Simulation summary

amorphous phase of Al3O3N, reaction Al-N + H2 → Al-H + H-N of one molecule with one Al-N bond, in the product, for one typical 1.85 Å Al–N bond, with the attacked Al bonded to 2 O and 2 N and the leaving N to 4 Al at 85°, 107° and 125° to the bond / r²SCAN+rVV10 (remark: a learned potential made the glass; other bonds change too; the attacked bond doesn't fully break) / separation between the Al under attack and the departing N 1.92 Å / distance between the attacked Al and the attacking H of the molecule 1.92 Å / interatomic distance between the reacting molecule's attacking H and the migrating H 2.94 Å / distance between the leaving-group nitrogen and the transferring hydrogen 1.04 Å